DFT results

According to LDA, a two-dimensional (2D) nanosheet of Br₄LiSb has a VBM depth below vacuum of 6.8 eV. According to revPBE, a two-dimensional (2D) nanosheet of MoSSe (remark: doubtful) has a VBM depth below vacuum of 5.9 eV. According to r²SCAN, a sheet of ZrSnS4 has a VBM depth below vacuum of 6.9 eV. At the HSEsol level, a two-dimensional (2D) nanosheet of HfSe₄Sn shows a VBM depth below vacuum of 6.5 eV. According to PBE, a two-dimensional (2D) nanosheet of Cl₆MnTi (+1.2% biaxial strain in its plane) has a VBM depth below vacuum of 6.3 eV. According to LDA, a two-dimensional (2D) nanosheet of Hf₄S₁₀Zr (+1% uniaxial strain in its plane, at right angles to a shortest lattice vector) has a VBM depth below vacuum of 6.4 eV. At the PBEsol level, a two-dimensional (2D) nanosheet of Ga₂SSe (+2% biaxial strain in its plane) (remark: doubtful) shows a VBM depth below vacuum of 6.1 eV. At the PBE level, a two-dimensional (2D) nanosheet of boron nitride (+2.4% uniaxial strain along a shortest lattice vector, other dimensions held) shows a VBM depth below vacuum of 5.9 eV. At the LDA level, a sheet of PbTiBr6 (+0.8% uniaxial strain along a shortest lattice vector) shows a VBM depth below vacuum of 6.8 eV. At the HSE06 level, a sheet of Bi2Te2S (+3.6% uniaxial strain along a shortest lattice vector) shows a VBM depth below vacuum of 6.0 eV. At the HSE06 level, a sheet of CdO (on the lattice of SnO) shows a VBM depth below vacuum of 6.1 eV. At the WC level, a two-dimensional (2D) nanosheet of lead monoxide (+2.4% uniaxial strain in its plane, at right angles to a shortest lattice vector) shows a VBM depth below vacuum of 4.8 eV. At the HSEsol level, a two-dimensional (2D) nanosheet of Sc₂SeTe₂ shows a VBM depth below vacuum of 5.6 eV. According to r²SCAN, a two-dimensional (2D) nanosheet of Bi₂GeTe₄ has a VBM depth below vacuum of 5.4 eV. At the LDA level, a sheet of TlI (+3% biaxial strain in its plane) shows a VBM depth below vacuum of 5.4 eV. According to PBE, a sheet of Sn2SSe has a VBM depth below vacuum of 4.5 eV. According to r²SCAN, a sheet of LiBiCl4 has a VBM depth below vacuum of 7.7 eV. At the PBE level, a sheet of Mo3S5Te (+1% biaxial strain in its plane) (remark: doubtful) shows a VBM depth below vacuum of 5.2 eV. According to LDA, a two-dimensional (2D) nanosheet of caesium sulfide has a VBM depth below vacuum of 2.3 eV. According to PBEsol, a sheet of Mg4I5Br3 (+1.5% biaxial strain in its plane) has a VBM depth below vacuum of 6.6 eV. According to PBE0@PBE, a two-dimensional (2D) nanosheet of Sb₄SeTe₅ (+1% biaxial strain in its plane) has a VBM depth below vacuum of 5.6 eV. At the PBEsol level, a sheet of WSTe (remark: doubtful) shows a VBM depth below vacuum of 4.4 eV. According to PBE, a two-dimensional (2D) nanosheet of GeSSe (+4% biaxial strain in its plane) (remark: doubtful) has a VBM depth below vacuum of 6.5 eV. According to PBE0@PBE, a two-dimensional (2D) nanosheet of MoS₃SeW (+1.6% uniaxial strain in its plane, at right angles to a shortest lattice vector, other dimensions held) (remark: doubtful) has a VBM depth below vacuum of 6.4 eV.